Simulation summary

compound; space group; system; theory; remark; result
L12 Mn3Ge; -; Y in dilute solid solution; DFT-r2SCAN; "it replaces Mn; with a chemical potential of -0.05 eV for the replaced atom"; solution energy relative to the elemental solute 0.92 eV
B33 titanium nickelide; -; V in dilute solid solution; DFT-r2SCAN; "it replaces Ti; with a chemical potential of -0.27 eV for the replaced atom"; solution energy relative to the elemental solute 0.47 eV
NaLuPd6O8; Pm-3, no. 200; Ti in dilute solid solution; DFT-r2SCAN; "it replaces Lu; with a chemical potential of -8.29 eV for the replaced atom"; solution energy relative to the elemental solute -5.54 eV
Pd (palladium); Fm-3m, no. 225; Te in dilute solid solution; DFT-r2SCAN; it replaces Pd; "solution energy relative to the elemental solute -1.05 eV; enthalpy of dissolution per solute atom at saturation 0.20 eV; ΔV 4.9 Å³ per solute atom"
epsilon-Fe2N; P-31m; dilute Co solute; DFT-r2SCAN; "it replaces Fe; with a chemical potential of -0.04 eV for the replaced atom"; solution energy relative to the elemental solute 0.16 eV
Cu3AsS4; P-43m, no. 215; Y in dilute solid solution; DFT-r2SCAN; "it replaces As; with a chemical potential of -0.7 eV for the replaced atom"; solution energy relative to the elemental solute -5.15 eV
dhcp La; P63/mmc; dilute Sn solute; DFT-r2SCAN; it replaces La; "solution energy relative to the elemental solute -1.89 eV; enthalpy of dissolution per solute atom at saturation 0.33 eV; ΔV -26.2 Å³ per solute atom"
Co3NiSi8; Pm-3m; dilute Zr solute; DFT-r2SCAN; "it replaces Si; with a chemical potential of -0.3 eV for the replaced atom"; solution energy relative to the elemental solute 0.66 eV
Ba2IrO4; I4/mmm, no. 139; Si in dilute solid solution; DFT-r2SCAN; "it replaces Ir; with a chemical potential of -0.37 eV for the replaced atom"; solution energy relative to the elemental solute -6.22 eV
TiS (titanium monosulphide); P-6m2, no. 187; Mn in dilute solid solution; DFT-r2SCAN; "it replaces Ti; with a chemical potential of -1.56 eV for the replaced atom"; solution energy relative to the elemental solute 0.50 eV
Nb4N5; I4/m; dilute S solute; DFT-r2SCAN; "it replaces N; with a chemical potential of -0.08 eV for the replaced atom"; solution energy relative to the elemental solute 1.82 eV
B1 hafnium(III) nitride; -; Sb in dilute solid solution; DFT-r2SCAN; "it replaces Hf; with a chemical potential of -1.16 eV for the replaced atom"; solution energy relative to the elemental solute 6.44 eV
Ti5NiSb3; P6_3/mcm, no. 193; In in dilute solid solution; DFT-r2SCAN; "it replaces Ni; with a chemical potential of -0.71 eV for the replaced atom"; solution energy relative to the elemental solute 0.03 eV
rocksalt tantalum(IV) carbide; Fm-3m, no. 225; dilute Zr-for-Ta substitution (Zr_Ta); DFT-r2SCAN; with a chemical potential of -1.38 eV for the replaced atom; solution energy relative to the elemental solute -2.16 eV
Nb5Se4; I4/m; dilute Sr solute; DFT-r2SCAN; "it replaces Se; with a chemical potential of -1.76 eV for the replaced atom"; solution energy relative to the elemental solute 0.48 eV
La6Pd13Zn4; Im-3m, no. 229; Al in dilute solid solution; DFT-r2SCAN; "it replaces Zn; with a chemical potential of -0.63 eV for the replaced atom"; solution energy relative to the elemental solute -1.11 eV
TaRu7; P-6m2, no. 187; Mg in dilute solid solution; DFT-r2SCAN; "it replaces Ru; with a chemical potential of 0.0 eV for the replaced atom"; solution energy relative to the elemental solute 0.60 eV
VNiP; Pnma, no. 62; Cu in dilute solid solution; DFT-r2SCAN; "it replaces V; with a chemical potential of -1.41 eV for the replaced atom"; solution energy relative to the elemental solute 0.26 eV
awaruite (FeNi3); -; Ir in dilute solid solution; DFT-r2SCAN; "it replaces Ni; with a chemical potential of -0.16 eV for the replaced atom"; solution energy relative to the elemental solute -0.06 eV
Ti6Si2B; P-62m, no. 189; Cr in dilute solid solution; DFT-r2SCAN; "it replaces Ti; with a chemical potential of -0.11 eV for the replaced atom"; solution energy relative to the elemental solute 0.47 eV
WGe2 (tungsten digermanide); Pnma, no. 62; Hf in dilute solid solution; DFT-r2SCAN; "it replaces W; with a chemical potential of 0.0 eV for the replaced atom"; solution energy relative to the elemental solute -0.75 eV
Zr5Sb3S; P63/mcm; dilute Au solute; DFT-r2SCAN; "it replaces Sb; with a chemical potential of -0.97 eV for the replaced atom"; solution energy relative to the elemental solute -0.58 eV
WC-type NbN; P-6m2; dilute Al solute; DFT-r2SCAN; "it replaces Nb; with a chemical potential of -1.63 eV for the replaced atom"; solution energy relative to the elemental solute 1.15 eV
TbRhZn; Pnma, no. 62; Ca in dilute solid solution; DFT-r2SCAN; "it replaces Tb; with a chemical potential of -1.43 eV for the replaced atom"; solution energy relative to the elemental solute -0.54 eV
TaRhGe; Pnma, no. 62; As in dilute solid solution; DFT-r2SCAN; "it replaces Ge; with a chemical potential of -0.69 eV for the replaced atom"; solution energy relative to the elemental solute -0.69 eV
Ir3Si; I4/mcm, no. 140; V in dilute solid solution; DFT-r2SCAN; "it replaces Si; with a chemical potential of -1.7 eV for the replaced atom"; solution energy relative to the elemental solute -1.78 eV
gamma-pentaniobium trisilicide; -; Ga in dilute solid solution; DFT-r2SCAN; "it replaces Si; with a chemical potential of -1.37 eV for the replaced atom"; solution energy relative to the elemental solute -0.63 eV
L21 ScPd2Ga; -; Ba in dilute solid solution; DFT-r2SCAN; "it replaces Sc; with a chemical potential of -1.38 eV for the replaced atom"; solution energy relative to the elemental solute 1.81 eV
PrRhIn5; P4/mmm; dilute V solute; DFT-r2SCAN; "it replaces Rh; with a chemical potential of -1.67 eV for the replaced atom"; solution energy relative to the elemental solute 0.36 eV
ZrCu4Ag; F-43m, no. 216; V in dilute solid solution; DFT-r2SCAN; "it replaces Ag; with a chemical potential of -0.14 eV for the replaced atom"; solution energy relative to the elemental solute 0.18 eV
YPd5Al2; I4/mmm, no. 139; Nb in dilute solid solution; DFT-r2SCAN; "it replaces Y; with a chemical potential of -2.23 eV for the replaced atom"; solution energy relative to the elemental solute 0.07 eV
CaIrZn3; P4/nmm, no. 129; Cu in dilute solid solution; DFT-r2SCAN; "it replaces Ir; with a chemical potential of -0.81 eV for the replaced atom"; solution energy relative to the elemental solute -0.05 eV